DFT results

Q: What does r²SCAN give for a Sn-for-Si substitution in Y<sub>4</sub>SiAsS<sub>2</sub> [P2/m] (1/4 substitution)?
A: The electronic density of states near the Fermi level (within about 0.4 eV) is 0.223 states/eV per atom.